DFT results

| Crystal | Symmetry | Case | Method | Remark | Result | expt. |
|---|---|---|---|---|---|---|
| (100) CsHO surface | Pnma, No. 62 | film thickness 11.0 Å | DFT-HSE06 | - | surface formation energy 0.18 J/m^2 | - |
| MgMoN₂ | P6₃/mmc, No. 194 | Pb_{Mo} center, 1/8 substitution | DD-r2SCANH | - | computed largest spacing between adjacent energy levels near the Fermi level 0.493 eV; computed HOMO-LUMO gap 0.000 eV | - |
| eta-AuSn₄ | Ccce, No. 68 | - | PET-MAD-S 1.6 (machine-learned potential) | - | formation energy 0.03 eV atom⁻¹ | AuSn4 (phase not stated): formation enthalpy -9.25 kcal/mol (298.15 K) |
| Pt₃SSe₂Te₃ | Cm, No. 8 | 2D form, layer number N = 1 | OFR2 | doubtful | electron affinity 4.77 eV | - |